Simulation summary

Magnesium at the indium position neighboring antisite phosphorus on the indium sublattice (MgIn–PIn) in indium monophosphide (q = +1, point group Cs) was studied in RPBE at r2SCAN's lattice (remark: further local modes may be missing), where its average distance between the defect P atom and 4 neighboring P atoms (64-site supercell, single k-point) equals 2.260 Å and its Mg–P separation averaged over 3 neighbours of the defect's magnesium atom (64-site supercell, single-k-point sampling) equals 2.502 Å.